Compound  Case  Method  Remark  q_Bader(attacked S) [e]  Bader charge of the leaving sulfur [e]  Bader charge on the N atom of the molecule [e]  Bader charge of the transferred hydrogen [e]
glassy GeS2  reaction S-S + NH3 → S-NH2 + H-S of one molecule with one S-S bond, at one 2.06 Å bond picked as typical, with the attacked S bonded to 2 S, and the leaving S to 1 S and 1 Ge at an angle of 96° to the bond, at the transition state  r2SCAN+rVV10  a learned potential made the glass  0.40  -0.69  -1.22  0.34